formula; case; functional; largest harmonic wavenumber [cm-1]
[Ge(C6H4O2)(OH)3]- in aqueous media; "trigonal bipyramidal, singlet, ligand bound by 2 phenolic O; ligand, in any protonation state: catecholate"; B3LYP-D4/C-PCM with no outer waters; 3810
aqueous [Hf(C6H6O7)(H2O)5]²⁺; "dodecahedral, singlet, ligand bound by 1 alcohol OH and 2 carboxyl O, protonated at carboxyl O and coordinated alcohol O; ligand, in any protonation state: citrate"; B3LYP-D4/C-PCM with no outer waters; 3824
[Co(H2PO4)2(H2O)4] species in an aqueous medium; "octahedral, quartet, ligand bound by 2 phosphoryl O, protonated at phosphoryl O ×4; ligand, in any protonation state: phosphate"; B3LYP-D4/C-PCM with no outer waters; 3829
monocation [Sn(C2H4NO2)(H2O)2]⁺ in water solution; "distorted seesaw, singlet, ligand bound by 1 amine N and 1 carboxyl O; ligand, in any protonation state: glycinate"; B3LYP-D4/C-PCM with no outer waters; 3828
[Cu(C3H5NO2S)(H2O)]- in aqueous media; "distorted T-shaped, singlet, ligand bound by 1 amine N and 1 thiol S; ligand, in any protonation state: L-cysteinate"; B3LYP-D4/C-PCM with no outer waters; 3826
[Zn(CH2N5)2(H2O)4] species in an aqueous medium; "octahedral, singlet, ligand bound by 2 ring N; ligand, in any protonation state: 5-aminotetrazolate"; B3LYP-D4/C-PCM with no outer waters; 3830
[Pd(NH3)(H2O)3]²⁺(aq); sq. planar, 2S + 1 = 1; B3LYP-D4/C-PCM with no outer waters; 3777
[Ni(C2H4NO2)(OH)(H2O)3] species in an aqueous medium; "octahedral, triplet, ligand bound by 1 amine N and 1 carboxyl O; ligand, in any protonation state: glycinate"; B3LYP-D4/C-PCM with no outer waters; 3831